Calculated properties

Within r²SCAN, Ca3Ag2Au in Cmmm, No. 65 is found to have an elastic stiffness C44 of 20.1 GPa, an elastic stiffness C55 of 19.8 GPa and an elastic stiffness C66 of 10.6 GPa.
MoFe6Al5 in Immm, No. 71 was studied in r²SCAN, where its elastic stiffness C11 equals 272 GPa, its elastic stiffness C12 equals 82.6 GPa, its elastic stiffness C13 equals 6.7 GPa, its elastic stiffness C22 equals 236 GPa, its elastic stiffness C23 equals 88.1 GPa and its elastic stiffness C33 equals 248 GPa.
La2Ir3PtSi4 in P-4m2, No. 115 was studied in r²SCAN, where its elastic stiffness C11 equals 250 GPa, its elastic stiffness C12 equals 121 GPa, its elastic stiffness C13 equals 139 GPa, its elastic stiffness C33 equals 258 GPa, its elastic stiffness C44 equals 87.6 GPa and its elastic stiffness C66 equals 44.8 GPa.
Sr2ZnSbAs in P2_1/m, No. 11 was studied in r²SCAN+rVV10, where its elastic stiffness C46 equals -1.7 GPa.